Calculated properties

When Ni₃Pd (P6₃/mmc) (double counting: fixed, bands: r2scan, kelvin: 600) is calculated with r2SCAN+DMFT at 600 K with a fixed double counting, paramagnetic, the paramagnet's gap by DMFT is 0.0 eV, the paramagnet's largest lasting local moment along one axis by DMFT is 0.39 μB and the largest instantaneous local moment along one axis by DMFT is 1.03 μB. We ran r2SCAN+DMFT at 600 K with a fixed double counting, paramagnetic on VPdGe (Pnma) (double counting: fixed, bands: r2scan, kelvin: 600) and found that its paramagnet's gap by DMFT is 0.0 eV, its paramagnet's largest lasting local moment along one axis by DMFT is 0.97 μB and its largest instantaneous local moment along one axis by DMFT is 2.14 μB. When NbSnSb (Fmmm) is calculated with PBEsol+DMFT at 600 K with a fixed double counting, paramagnetic, the paramagnet's gap by DMFT is 0.0 eV, the mass enhancement by DMFT is 1.08, the electronic heat capacity coefficient γ by DMFT, per formula unit is 2.7 mJ/(mol K²), the largest instantaneous local moment along one axis by DMFT is 1.73 μB and the paramagnet's largest lasting local moment along one axis by DMFT is 0.08 μB. When Co₂Pd₇Te₆ (C2) (double counting: fixed, bands: r2scan, kelvin: 600) is calculated with r2SCAN+DMFT at 600 K with a fixed double counting, paramagnetic, the paramagnet's gap by DMFT is 0.0 eV, the paramagnet's largest lasting local moment along one axis by DMFT is 0.67 μB and the largest instantaneous local moment along one axis by DMFT is 1.55 μB.